Calculated properties

cubic PdRh₂Se₄ (Fd3̄m, #227), Ru(Rh), doped with 12.5% ruthenium; MS-PBEl; electronic DOS in a window of about ±0.4 eV centered on the Fermi energy: 0.533 states/eV per atom
monoclinic Cd₄SeTe₂S (Pm, #6); Stillinger-Weber (force field); transverse acoustic velocity v_T in polycrystalline form: 2.115 km s⁻¹; Debye temperature from elastic constants: 225.8 K
tetragonal ScZrGe (P4/nmm, #129), (001) surface, 15.0 Å thick film; DFT (PBEsol); electronic DOS in a window of about ±0.2 eV centered on the Fermi energy: 0.720 states/eV per atom
monoclinic Ta₂Nb₂SeS₁₁ (Pm, #6); r2SCAN+rVV10 (remark: doubtful: it includes the strain energy of another functional's geometry); excess enthalpy over a mechanical mixture of Pm Ta₄SeS₁₁ and Pm Nb₄SeS₁₁: -0.950 meV/atom
monoclinic Cd₆S₂Se₃Te (Cm, #8), Bi(Se) (site 2 of 3), 1 in every 9 substituted; r2SCAN+D4 (remark: doubtful: it includes the strain energy of another functional's geometry); energy of substitution: 2.61 eV
monoclinic Ta₃W₃B₄ (Cm, #8), Cl(B) (site 1 of 3), 1 in every 12 substituted; SevenNet-l3i5 (machine-learned potential); energy of substitution: 3.84 eV
tetragonal MgCo₄Sn₆ (I4̄2m, #121); DFT (r2SCAN); formation energy per atom: -0.01 eV per atom
InAlO3 (Cmc21); HSE06+D3(BJ); onset energy of strong light absorption (abs. coeff. 10/μm): 5.456 eV; reflectivity R(λ = 589 nm): 7.808 %; refractive index n (λ = 589 nm): 1.776; extinction coefficient at 589 nm: 0.000; refractive index n (λ = 193 nm): 1.999; extinction coefficient at 193 nm: 0.303
YIr2GaSi (P4/nmm); DFT (PBEsol); electronic DOS in a window of about ±0.4 eV centered on the Fermi energy: 0.510 states/eV per atom
monoclinic Ag₄CuAl₃ (P2/m, #10), (110) surface, 4.9 Å thick film; hybrid DFT (HSE06) (remark: doubtful: it includes the strain energy of another functional's geometry); E_surf: 0.73 J/m²
Ti2CSb (P63/mmc); DFT (PBEsol); lowest Γ-point phonon frequency excluding acoustic modes (imaginary reported as negative): 80.18 cm⁻¹
HfRhNiSn (F-43m), neutral Hf-on-Ni antisite, 32-atom cell; DFT (PBEsol); electronic DOS in a window of about ±0.4 eV centered on the Fermi energy: 0.672 states/eV per atom